Ba2IrO6Th in Fm-3m, No. 225
functional: DFT (r2SCAN)
electrons per atom (filled shells, Ba 5p): 5.9
band centre from the Fermi level (filled shells, Ba 5p): -12.88 eV
electrons per atom (filled shells, Th 6d): 1.6
band centre from the Fermi level (filled shells, Th 6d): -4.23 eV
electrons per atom (filled shells, Th 5f): 0.8
band centre from the Fermi level (filled shells, Th 5f): -3.33 eV

CoGeLa2O6 in P21/c, No. 14
functional: r2SCAN+U
electrons per atom (filled shells, La 5d): 1.1
band centre from the valence band top (filled shells, La 5d): -3.21 eV
electrons per atom (filled shells, La 4f): 0.2
band centre from the valence band top (filled shells, La 4f): -2.29 eV
electrons per atom (filled shells, Co 3d): 7.2
band centre from the valence band top (filled shells, Co 3d): -2.60 eV

Rh6TiW in P-6m2, No. 187
functional: DFT (r2SCAN)
electrons per atom (filled shells, Ti 3d): 2.8
band centre from the Fermi level (filled shells, Ti 3d): -2.32 eV
electrons per atom (filled shells, W 5d): 4.7
band centre from the Fermi level (filled shells, W 5d): -3.31 eV
electrons per atom (filled shells, Rh 4d): 8.2
band centre from the Fermi level (filled shells, Rh 4d): -3.15 eV

Ag3Ga3Al2 in C2/m
functional: DFT (r2SCAN)
electrons per atom (filled shells, Ag 4d): 9.7
band centre from the Fermi level (filled shells, Ag 4d): -5.63 eV
electrons per atom (filled shells, Ga 4s): 1.3
band centre from the Fermi level (filled shells, Ga 4s): -6.10 eV
electrons per atom (filled shells, Ga 4p): 2.2
band centre from the Fermi level (filled shells, Ga 4p): -3.53 eV

Ga8La3Rh3 in C2/m, No. 12
functional: DFT (r2SCAN)
electrons per atom (filled shells, Ga 4s): 1.1
band centre from the Fermi level (filled shells, Ga 4s): -6.44 eV
electrons per atom (filled shells, Ga 4p): 2.0
band centre from the Fermi level (filled shells, Ga 4p): -3.02 eV

AgMg3Zn in Pmmn, No. 59
functional: DFT (r2SCAN)
electrons per atom (filled shells, Ag 4d): 9.9
band centre from the Fermi level (filled shells, Ag 4d): -5.49 eV
electrons per atom (filled shells, Zn 3d): 10
band centre from the Fermi level (filled shells, Zn 3d): -7.55 eV

Ac2K3NpSe6 in C2/m, No. 12
functional: r2SCAN+rVV10
electrons per atom (filled shells, Np 5f): 4.2
band centre from the valence band top (filled shells, Np 5f): -0.28 eV
electrons per atom (filled shells, Se 4p): 4.8
band centre from the valence band top (filled shells, Se 4p): -2.27 eV

AlLa2Pt6Si in Pmmn, No. 59
functional: DFT (r2SCAN)
electrons per atom (filled shells, Al 3p): 2.2
band centre from the Fermi level (filled shells, Al 3p): -3.59 eV
electrons per atom (filled shells, Si 3p): 2.8
band centre from the Fermi level (filled shells, Si 3p): -4.49 eV

BaP3Zn3 in Pm-3n, No. 223
functional: DFT (r2SCAN)
electrons per atom (filled shells, Ba 5p): 6.0
band centre from the Fermi level (filled shells, Ba 5p): -14.29 eV
electrons per atom (filled shells, Zn 3d): 9.9
band centre from the Fermi level (filled shells, Zn 3d): -7.37 eV
electrons per atom (filled shells, P 3p): 4.6
band centre from the Fermi level (filled shells, P 3p): -2.84 eV

C20H24Cl2N8Ru in I4, No. 79
functional: r2SCAN+rVV10
electrons per atom (filled shells, H 1s): 0.6
band centre from the valence band top (filled shells, H 1s): -6.55 eV
electrons per atom (filled shells, Cl 3p): 5.6
band centre from the valence band top (filled shells, Cl 3p): -2.62 eV

As4CsF13 in I-4, No. 82
functional: DFT (r2SCAN)
electrons per atom (filled shells, Cs 5p): 6.0
band centre from the valence band top (filled shells, Cs 5p): -4.87 eV
electrons per atom (filled shells, As 4s): 1.6
band centre from the valence band top (filled shells, As 4s): -5.98 eV
electrons per atom (filled shells, As 4p): 1.3
band centre from the valence band top (filled shells, As 4p): -3.71 eV

CuCoP2O7 in P1
functional: r2SCAN+U
electrons per atom (filled shells, Cu 3d): 9.2
band centre from the valence band top (filled shells, Cu 3d): -1.89 eV
electrons per atom (filled shells, Co 3d): 7.2
band centre from the valence band top (filled shells, Co 3d): -2.40 eV
electrons per atom (filled shells, P 3p): 1.1
band centre from the valence band top (filled shells, P 3p): -6.40 eV